DFT results

1. TiRuCu [I4mm, No. 107]: GGA-PBEsol bulk elastic modulus 195 GPa
2. Ge5SSe3Te [R3m, No. 160], pressurized to 1.5 GPa: GGA-PBEsol lowest zone-center optical phonon frequency (negative if imaginary) 48.04 cm^-1